First-principles data

Task: estimate the r2SCAN result for a Ga atom (bonded to 4 O; 3.52 Å from the defect) at an O vacancy (charge 0; the missing O was bonded to 1 In and 3 Ga; nearest metals Ga at 1.4 Å, In at 2.0 Å, Ga at 2.3 Å, Ga at 2.6 Å and Ga at 3.5 Å) in a-InGaZnO (In:Ga:Zn = 1:2:1) (remark: such values missed their lab check; a learned potential made the glass).
Answer: gallium-71 quadrupolar coupling C_Q 10.3 MHz and asymmetry ηQ of the quadrupole coupling tensor 0.19

Q: What does HSE06 on r²SCAN geometries give for a Ga atom (bonded to 4 O; 2.37 Å from the defect) at an O vacancy holding two H (charge +2; as one H on metal and a hydroxyl; the missing O was bonded to 2 Ga and 2 Zn; nearest metals Ga at 1.9 Å, Zn at 1.9 Å, Ga at 2.4 Å, Zn at 2.5 Å and Zn at 3.3 Å) in amorphous Ga-Zn oxide (Ga:Zn = 2:1) (remark: such values missed their lab check; a learned potential made the glass)?
A: The gallium-71 quadrupolar coupling C_Q is 19.5 MHz.

Q: What does HSE06 on r²SCAN geometries give for a Ga atom (bonded to 4 O; 3.03 Å from the defect) at an O vacancy holding two H (charge 0; as two H on metals; the missing O was bonded to 3 Ga; nearest metals Ga at 2.1 Å, Ga at 2.3 Å, Ga at 2.9 Å, Zn at 3.0 Å and Ga at 3.2 Å) in a-InGaZnO (In:Ga:Zn = 1:4:1) (remark: such values missed their lab check; a learned potential made the glass; includes a lasting rearrangement of the glass)?
A: The gallium-71 quadrupolar coupling C_Q is -18.4 MHz.

Task: estimate the HSE06 on r²SCAN geometries result for a Ga atom (bonded to 4 O; 3.04 Å from the defect) at an O vacancy (charge 0; the missing O was bonded to 3 Ga; nearest metals Ga at 1.6 Å, Ga at 1.7 Å, Ga at 2.1 Å, Zn at 2.8 Å and Ga at 3.0 Å) in a-Ga-Zn-O (cation ratio Ga:Zn = 5:1) (remark: such values missed their lab check; a learned potential made the glass).
Answer: gallium-71 quadrupolar coupling C_Q 18.0 MHz

Q: What does r2SCAN give for a Ga atom (bonded to 6 O; 3.71 Å from the defect) at an O vacancy holding one H (charge -1; as H on metal; the missing O was bonded to 1 In and 2 Ga; nearest metals Ga at 1.7 Å, In at 1.9 Å, Ga at 2.1 Å, Ga at 3.1 Å and Ga at 3.6 Å) in a-In-Ga-O (cation ratio In:Ga = 1:5) (remark: such values missed their lab check; a learned potential made the glass; metals trap two of the electrons, and in HSE06 such forms are almost never as stable as charge +1)?
A: The gallium-71 quadrupolar coupling C_Q is -12.5 MHz and the asymmetry ηQ of the quadrupole coupling tensor is 0.87.

Task: estimate the LAK on r²SCAN geometries result for a Ga atom (bonded to 5 O; to 4 O without the defect; 3.77 Å from the defect) at interstitial H (charge -1; as H on metal; nearest metals Ga at 1.5 Å, In at 2.5 Å, Ga at 2.6 Å, Ga at 3.1 Å and In at 3.4 Å) in a-In-Ga-O (cation ratio In:Ga = 2:1) (remark: such values missed their lab check; a learned potential made the glass; usually not the lowest form at this charge; includes a lasting rearrangement of the glass).
Answer: gallium-71 quadrupolar coupling C_Q 18.8 MHz

Q: What does LAK on r²SCAN geometries give for a Ga atom (bonded to 5 O; 3.98 Å from the defect) at an O vacancy (charge +2; the missing O was bonded to 1 In and 2 Ga; nearest metals Ga at 1.9 Å, Ga at 2.3 Å, In at 2.5 Å, In at 3.0 Å and Ga at 3.2 Å) in a-InGaZnO (In:Ga:Zn = 2:3:1) (remark: such values missed their lab check; a learned potential made the glass)?
A: The gallium-71 quadrupolar coupling C_Q is 17.2 MHz.

Q: What does LAK on r²SCAN geometries give for a Ga atom (bonded to 5 O; 3.01 Å from the defect) at interstitial H (charge -1; as H on metal; nearest metals Ga at 1.6 Å, Ga at 1.8 Å, Ga at 2.8 Å, Ga at 2.8 Å and Ga at 3.0 Å) in a-Ga2O3 (remark: such values missed their lab check; a learned potential made the glass; usually not the lowest form at this charge; includes a lasting rearrangement of the glass)?
A: The gallium-71 quadrupolar coupling C_Q is -12.6 MHz.